Computed values

Ru(0001) slab with H adatoms in threefold fcc sites at full monolayer coverage, surface Ru atom (bonded to 3 H and 9 Ru, and to Si of the adsorbate; 0.1 Å above the adsorbate-free surface's top heavy atom) beside intact adsorbed SiH3(NMe2), adsorption density 0.99 nm⁻²
functional: PBEsol ΔSCF on r2SCAN+rVV10 geometries
remark: its lab check passed, but had no case like this
BE(Ru 3d5/2) relative to the Fermi edge with single-line experimental calibration: 279.78 eV
binding energy offset of the ruthenium 3d5/2 photoemission peak from the substrate's own peak: -0.21 eV